Calculated properties

[HSE06 on r²SCAN geometries] cubic SiC (F4̄3m), P substituting for C at the Si core of a 90° Shockley partial, Burgers vector 1/6⟨112⟩, line along ⟨110⟩, glide plane (111), core structure: glide set, with the double-period reconstruction, one defect per 12.3 Å of line (remark: not checked against measurements): most stable charge state (at the core, Fermi level at mid-gap) = 1 e, most stable charge state (in the bulk, Fermi level at mid-gap) = 1 e
[HSE06 on r²SCAN geometries] hexagonal gallium nitride (GaN) (P6₃mc), Cd_Ga at an (a+c)-type threading mixed dislocation, slip vector 1/3⟨11-23⟩, slip plane (11̄00), line sense [0001], minimum-energy core found, single defect in a cell 10.4 Å long along the line (remark: not checked against measurements): most stable charge state (at the core, Fermi level at mid-gap) = -1 e, most stable charge state (in the bulk, Fermi level at mid-gap) = -1 e, transition level above the bulk valence band (0/-1, at the core) = 1.40 eV, transition level above the bulk valence band (0/-1, in the bulk) = 0.40 eV
[HSE06 on r²SCAN geometries] cubic Si (Fd3̄m), As_Si at the 60° perfect dislocation, Burgers vector 1/2⟨110⟩, line along ⟨110⟩, glide plane (111), core structure: glide set, with a 5/7 ring and its core atoms paired along the line, one defect per 15.4 Å of line (remark: not checked against measurements): most stable charge state (at the core, Fermi level at mid-gap) = 1 e, most stable charge state (in the bulk, Fermi level at mid-gap) = 1 e
[HSE06 on r²SCAN geometries] cubic gallium antimonide (GaSb) (F4̄3m), fluorine interstitial at the Ga-core 90-degree Shockley partial, Burgers vector 1/6⟨112⟩, line along ⟨110⟩, glide plane (111), core structure: glide set, with the double-period reconstruction, one defect per 17.3 Å of line (remark: not checked against measurements; an electronic state is unsure): most stable charge state (at the core, Fermi level at mid-gap) = 0.00 e, most stable charge state (in the bulk, Fermi level at mid-gap) = -1 e, transition level above the bulk valence band (+1/-1, in the bulk) = 0.14 eV
[HSE06 on r²SCAN geometries] AlN (P63mc), Sc on Al's site at the threading edge (a-type) dislocation, Burgers vector 1/3⟨11-20⟩, line along [0001], glide plane (1-100), core structure: 4 ring, one defect per 10.0 Å of line (remark: not checked against measurements): most stable charge state (at the core, Fermi level at mid-gap) = 0.00 e, most stable charge state (in the bulk, Fermi level at mid-gap) = 0.00 e